Simulation summary

According to WC, Ti₃ZrHf₂N₆ (C2/m, No. 12) (remark: doubtful: it includes the strain energy of another functional's geometry) has an E_mix (ref. HfTiN₂ and ZrTiN₂, both R3̄m) of -0.312 meV/atom.